{"formula": "the reaction 1/2 [RhCl(CO)2]2(g) + 1/3 H2(g) → Rh(s) + 2 CO(g) + 2/3 HCl(g) + 1/3 Cl(g)", "xc": "optB88-vdW//rev-vdW-DF2", "remark": "this method missed its lab check, putting depositions too far uphill", "free energy change of the reaction at 300 °C, 1 bar of each gas [eV]": 0.59, "free energy change of the reaction at 400 °C, 1 bar of each gas [eV]": 0.30}